crystal	symmetry	case	method	remark	result
monoclinic Nb2 Rh1 S6	C2/m	-	rVV10	-	average DOS within approximately ±0.2 eV of the Fermi level 0.314 states/eV per atom
rhombohedral Al1 Ga2 Ni4 Y1	R-3m	-	r2SCAN	-	average DOS within approximately ±0.2 eV of the Fermi level 0.426 states/eV per atom; polycrystalline shear modulus in the Voigt-Reuss-Hill approximation 58.41 GPa; Young's modulus (Voigt–Reuss–Hill average) 152.2 GPa; elastic modulus C11 242.8 GPa; elastic modulus C12 112.6 GPa; elastic modulus C13 82.36 GPa
tetragonal P1 Sc1 Sr1(100) surface	P4/nmm	22.9 Å slab	PBEsol	-	average DOS within approximately ±0.2 eV of the Fermi level 0.834 states/eV per atom
rhombohedral Co4 Rh3(11-20) surface	R3m	5.2 Å slab	PBEsol	-	average DOS within approximately ±0.2 eV of the Fermi level 1.431 states/eV per atom; spin polarisation near the Fermi level -24.61 %; largest single-site spin moment (m_max) 1.994 μ_B
PdAu8	I4/mmm	-	SOGGA	-	average DOS within approximately ±0.2 eV of the Fermi level 0.298 states/eV per atom
orthorhombic Al1 O4 W1	Cmmm	-	optB86b-vdW	-	average DOS within approximately ±0.2 eV of the Fermi level 0.201 states/eV per atom
tetragonal Ru1 V7(100) surface	I4/mmm	4.2 Å slab	HSE12	-	average DOS within approximately ±0.2 eV of the Fermi level 0.936 states/eV per atom
monoclinic ordered MoSe1.5Te0.5	Pm	-	rVV10	-	average DOS within approximately ±0.2 eV of the Fermi level 0.272 states/eV per atom; polycrystalline shear modulus in the Voigt-Reuss-Hill approximation 24.50 GPa; Young's modulus (Voigt–Reuss–Hill average) 62.20 GPa; Poisson's ratio from the Hill-averaged bulk and shear moduli 0.269
rhombohedral Ir3 Sn2 Ti2(11-20) surface	R3m	6.6 Å slab	HSE06	-	average DOS within approximately ±0.2 eV of the Fermi level 0.275 states/eV per atom
orthorhombic As2 U1(010) surface	Pnma	7.6 Å slab	PBEsol	-	average DOS within approximately ±0.2 eV of the Fermi level 2.081 states/eV per atom; spin polarisation near the Fermi level 97.02 %; largest single-site spin moment (m_max) 1.876 μ_B
PdNi7	R-3m	(11-20) surface, 3.8 Å film	r2SCAN	-	average DOS within approximately ±0.2 eV of the Fermi level 1.076 states/eV per atom; spin polarisation near the Fermi level -67.15 %; largest single-site spin moment (m_max) 0.976 μ_B
Au4Si	C2221	(001) surface, 11.7 Å film	r²SCAN+SOC	-	average DOS within approximately ±0.2 eV of the Fermi level 0.301 states/eV per atom
Y2ScGe2	P4/mbm	(100) surface, 7.3 Å film	LDA	-	average DOS within approximately ±0.2 eV of the Fermi level 1.279 states/eV per atom
tetragonal Pt1 Ru1 Sc1 Sn1(100) surface	I-4m2	4.3 Å slab	r²SCAN+SOC	-	average DOS within approximately ±0.2 eV of the Fermi level 0.342 states/eV per atom
C2 Ta2 V1	-	thin film exposing the (11-20) face, with a thickness of about 9 Å, orientation given in the ordered crystal's own axes	PBEsol	-	average DOS within approximately ±0.2 eV of the Fermi level 0.616 states/eV per atom
cubic Sn1 Ta1	P2_13	-	LDA	-	average DOS within approximately ±0.2 eV of the Fermi level 0.385 states/eV per atom
monoclinic Ni1 Pt2 Ru3(010) surface	Cm	8.1 Å slab	r2SCAN	-	average DOS within approximately ±0.2 eV of the Fermi level 1.096 states/eV per atom; spin polarisation near the Fermi level -5.59 %; largest single-site spin moment (m_max) 1.615 μ_B
Ge6 Nb1 Ti2	-	thin film exposing the (001) face, thickness ≈ 14 Å, indexed as {0001} in the underlying hexagonal cell, Mo substituted for the outermost Ti	HISS	-	average DOS within approximately ±0.2 eV of the Fermi level 0.404 states/eV per atom
tetragonal Mg1 Sc1 Y2(110) surface	P4mm	14.9 Å slab	r2SCAN	-	average DOS within approximately ±0.2 eV of the Fermi level 1.528 states/eV per atom
Au1 Pd1 Sb1 Sn1	-	thin film exposing the (11-20) face, thickness ≈ 8 Å, Si substituted for the outermost Sn	r2SCAN	-	average DOS within approximately ±0.2 eV of the Fermi level 0.370 states/eV per atom
rhombohedral Al4 Cu3(11-20) surface	R3m	6.8 Å slab	SCAN+rVV10	doubtful	average DOS within approximately ±0.2 eV of the Fermi level 0.432 states/eV per atom
tetragonal Bi1 Ca2 Pd2(100) surface	P4/mbm	11.6 Å slab	r2SCAN	doubtful	average DOS within approximately ±0.2 eV of the Fermi level 0.373 states/eV per atom
Al1 Ce2 Ru2	-	thin film exposing the (010) face, ~10 Å thick	PBEsol	-	average DOS within approximately ±0.2 eV of the Fermi level 2.729 states/eV per atom
CaMg3	P63/mmc	(10-11) surface, 11.8 Å film	HISS	-	average DOS within approximately ±0.2 eV of the Fermi level 0.532 states/eV per atom